Computed values

* reaction [Zr(OH)2(H2O)6]²⁺ ⇌ [Zr(OH)3(H2O)3]⁺ + 2 H2O + H⁺ in aqueous solution: LC-ωPBE-D3(BJ)/SMD//B3LYP-D4 with no outer waters and a literature proton hydration energy (remark: the same calculation in ωB97M-V/SMD missed its lab check; the method's mean absolute error on like measurements is 4.1 log units) pKa at 25 °C -4.6